Task: estimate the DFT (LDA) result for the (010) surface of Sr2N2Cl (space group C2/c) (8.1 Å film).
Answer: electron affinity (EA) 1.32 eV

Q: What does DFT-r2SCAN give for the (100) surface of BaYNO (space group Pca21) (10.7 Å slab)?
A: The surface energy is 0.87 J m-2.

Task: estimate the DFT-PBEsol result for Co4RhNiAl6 (space group Imm2).
Answer: formation energy from the elements -0.68 eV per atom

Task: estimate the SOGGA result for the (100) surface of SrV3O8 (space group C2/m) (8.6 Å film).
Answer: electron affinity (EA) 4.89 eV

Q: What does DFT-r2SCAN give for In2Ga2Al2P3Sb2As (space group P1)?
A: The formation energy from the elements is -0.33 eV per atom.

Q: What does DFT-r2SCAN give for LaY4Bi4Sb (space group Immm)?
A: The electronic DOS in a window of about ±0.4 eV centered on the Fermi energy is 0.129 states/eV per atom and the La5Bi4Sb–Y5Bi4Sb mixing energy (Immm endmembers as reference) is 10.76 meV/atom.

Task: estimate the DFT-HSE06 result for the (100) surface of In4GaP5 (space group I-4) (18.3 Å film).
Answer: electron affinity (EA) 3.22 eV

Task: estimate the DFT-PBEsol result for the (001) surface of Pt2Ni (space group I41/amd) (22.8 Å slab).
Answer: work function Φ 5.50 eV

Q: What does vdW-DF3-opt1 give for RhPt2Cu2Ni3 (space group C2/m)?
A: The electronic DOS in a window of about ±0.4 eV centered on the Fermi energy is 1.391 states/eV per atom.

Task: estimate the DFT (LDA) result for Hf substituting for Zn (site 2 of 2) in 4H-ZnS (space group P63mc) (1 in 16) (remark: doubtful: it includes the strain energy of another functional's geometry).
Answer: energy of substitution 1.86 eV

Q: What does DFT-r2SCAN give for Mo6Co (space group I4/mmm)?
A: The volume is 15.1 Å3/atom.

Task: estimate the MS0 result for Hf substituting for Zr in ZrPd3Ge2 (space group Pmc21) (1 in 4) (remark: doubtful: it includes the strain energy of another functional's geometry).
Answer: energy of substitution 0.28 eV

Task: estimate the PET-OMat-S (machine-learned potential) result for Ga2Al2BAs5 (space group R3m).
Answer: volume 21.7 Å3/atom

Q: What does rev-vdW-DF2 give for Td-WTe2?
A: The electronic DOS in a window of about ±0.4 eV centered on the Fermi energy is 0.270 states/eV per atom.

Task: estimate the DFT-PBEsol result for ZrInSb2 (space group Amm2).
Answer: formation energy from the elements -0.39 eV per atom

Task: estimate the DFT-PBEsol result for the (110) surface of Y4AuAl3 (space group P4/mmm) (7.6 Å film).
Answer: work function Φ 3.67 eV

Q: What does r2SCAN+D3(BJ)-ATM give for the point defect Sb_Y in YSi2 (space group P6/mmm) (substitution level 1/8)?
A: The electronic DOS in a window of about ±0.4 eV centered on the Fermi energy is 0.504 states/eV per atom.

Q: What does DFT-HSE06 give for the (110) surface of Ba4SbBr5 (space group C2/m) (14.2 Å slab)?
A: The ionization energy is 4.15 eV.

Task: estimate the DFT-r2SCAN result for the point defect V_Sc⁰ (next to 4 Pt, 5 Sc and 3 Sn) in Sc2PtSn (space group P21/m) (supercell of 32 atoms).
Answer: electronic DOS in a window of about ±0.4 eV centered on the Fermi energy 0.378 states/eV per atom

Task: estimate the DFT-HSE06 result for Sc5RuAu4 (space group P4/mmm) (remark: doubtful: it includes the strain energy of another functional's geometry).
Answer: formation energy from the elements -0.85 eV per atom

Task: estimate the PET-OMAD-S (machine-learned potential) result for La5RuSe4 (space group I4/m) (remark: without LO-TO splitting).
Answer: highest Γ-point phonon frequency 162 cm-1

Task: estimate the DFT-HSE06 result for the point defect Cs_Ba in laurionite-type BaHOI (doped with 12.5% cesium).
Answer: calculated maximum bandgap in the neighbourhood of the Fermi energy 4.834 eV and calculated HOMO-LUMO gap 0.000 eV

Q: What does DFT-r2SCAN give for Cr substituting for Mn in Na2MnSnSe4 (space group I-4) (1 in 4)?
A: The net μ_spin per cell is 1 Bohr magnetons and the largest single-site spin moment (m_max) is 4.455 Bohr magnetons.

Task: estimate the HSE12s result for NpO2F2 (space group R-3m).
Answer: calculated E_gap 4.83 eV

Task: estimate the r2SCAN+rVV10 result for the (101) surface of Zr4NiBi2 (space group I4/mcm) (4.6 Å slab) (remark: doubtful: it includes the strain energy of another functional's geometry).
Answer: surface energy 1.45 J m-2

Q: What does DFT-r2SCAN give for the point defect Au_V in scheelite-type YVO4 (substitution level 1/4)?
A: The lattice constant a is 5.114 angstrom, the lattice constant c is 11.14 angstrom, the doped-site bond distance d_avg, averaged over the 4 nearest neighbours is 1.944 angstrom and the change in average atomic volume is 2.617 %.

Q: What does PET-OMat-S (machine-learned potential) give for the (110) surface of PtAu5Ag4 (space group P4/mmm) (8.1 Å slab)?
A: The surface energy is 0.94 J m-2.

Task: estimate the DFT-HSE06 result for the (110) surface of Zr2Pt2GaSb (space group I-42d) (6.6 Å slab) (remark: doubtful: it includes the strain energy of another functional's geometry).
Answer: surface energy 1.87 J m-2

Q: What does DFT (LDA) give for the (11-20) surface of MgY2S3 (space group P-3m1) (7.6 Å film) (remark: doubtful: it includes the strain energy of another functional's geometry)?
A: The surface energy is 1.26 J m-2.

Q: What does PBEsol+DMFT give for the (100) surface of CsVSe2 (space group C2/c) (10.5 Å slab)?
A: The long-time d-shell moment in the paramagnet (maximum over sites) is 1.669 Bohr magnetons, the instantaneous d-shell moment (maximum over sites) is 2.318 Bohr magnetons and the quasiparticle mass enhancement is 3.334.

Q: What does DFT-HSE06 give for Hf3GeN2 (space group P63/mmc)?
A: The electronic DOS in a window of about ±0.4 eV centered on the Fermi energy is 0.245 states/eV per atom.

Q: What does DFT-HSE06 give for the point defect In_Pt⁰ (site 2 of 3) in La2Pt4InSi3 (space group P-4m2) (30-atom supercell, referenced to the pure elements) (remark: doubtful: it includes the strain energy of another functional's geometry)?
A: The ΔEf is 1.68 eV.